Computed values

optB86b-vdW run on barium iodate in Cm finished: mean atomic volume = 19 A^3/atom